DFT results

We ran HSE06//r2SCAN+rVV10 on GaN (10-10) slab with every top Ga bonded to one F and every top N to one H, after 2.0 N/nm² were exchanged, each N for 3 F (0.99 nm² cell) (remark: a rebuilt layer, which a real surface needn't reach) and found that its highest occupied level of the slab's upper half (relative to vacuum) is -9.51 eV and its lowest unoccupied level of the slab's upper half (relative to vacuum) is -5.66 eV.